First-principles data

We ran HSE06 on r²SCAN geometries on the recoil ejection of O from the surface of rearranged form of amorphous SiO2 with OH (O atom 1.59 Å below the topmost atom, with 2 O-Si bonds to the surface, recoil along the outward surface normal, 1.45 nm² cell, 0 K) (remark: not checked against measurements; a learned potential made the glass) and found that its E_removal (neutral O to infinite separation, unrelaxed) is 9.09 eV. We ran r2SCAN on a water interstitial (H2O or 2 OH) in amorphous In-Ga-Zn oxide of atomic ratio In:Ga:Zn = 2:1:1 (mean over sites beside voids) (remark: a learned potential made the glass; not checked against measurements, and a related check on crystals missed) and found that its dissociation energy ΔE_diss (intact molecule → two hydroxyls) is -0.52 eV. We ran r²SCAN on r²SCAN+rVV10 geometries on the reaction Si-O + HF → Si-F + H-O of one molecule with one Si-O bond in Si27C18O45H54 supercell representing low-k OSG (SiCOH) with 2 terminal methyls per 3 Si (cleavage of one 1.64 Å bond chosen for a low-lying product, between an attacked Si bonded to 3 O and 1 C and a leaving O bridging 2 Si at an angle of 134°) (remark: barely checked against measurements; the glass is a bond-switching model; probably about 0.2 eV too low, to judge by coupled cluster on molecules) and found that its transition state energy ETS (referenced to the free gas and pristine glass) is 0.89 eV and its activation energy relative to the molecule's lowest-energy state next to the bond is 1.16 eV. When interstitial Cr in ZnInGaO4 (R3m) is calculated with DD-RSH-CAM (remark: a lower state may be missing; less sure for a partly filled d or f shell; an unsure finite-size correction; the carriers may be the host's own; a charge may not be stable; the host's gap may be too wide; the guest may have taken a host atom's site; this method missed its lab check), the ε(+6/+4) − Ev is 0.52 eV and the Ec − ε(+6/+4) is 3.94 eV. We ran rev-vdW-DF2 on cyclo[CCCH2CHCHCHCH2CH] adsorbed on Rh(111) (remark: this method missed its lab check) and found that its ΔEf [CH4(g)/H2(g) reference] is 7.09 eV. When AgO (silver oxide) (P42/mmc, no. 131) is calculated with PBEsol, the unit cell dimension a is 3.229 Å and the unit-cell edge length c is 5.480 Å. We ran HSE06 on r²SCAN geometries on a Zn atom (bonded to 4 O; 2.40 Å from the defect) at interstitial H (charge -1; as a hydroxyl; nearest metals Zn at 2.4 Å, Zn at 2.6 Å, In at 2.7 Å, In at 2.7 Å and Zn at 2.8 Å) in amorphous In-Ga-Zn-O (In:Ga:Zn = 2:1:3) (remark: such values missed their lab check; a learned potential made the glass; it may ionize in a larger cell; metals trap two of the electrons, and in HSE06 such forms are almost never as stable as charge +1; includes a lasting rearrangement of the glass) and found that its ⁶⁷Zn C_Q is 21.4 MHz. When a surface O atom (bonded to 3 Ti, and to Hf of the adsorbate; 0.2 Å above the adsorbate-free surface's top heavy atom) beside intact adsorbed HfBr4 on TiN(111), with a full layer of O in the places of the next N, and H on one O in three (coverage 1.08 per nm²) is calculated with r²SCAN+rVV10 (remark: an idealized termination), the minimum bond distance r_min(O–Ti) is 2.15 Å, the length of the longest oxygen–titanium bond is 2.16 Å and the length of the O-Hf bond to the adsorbed species is 2.02 Å.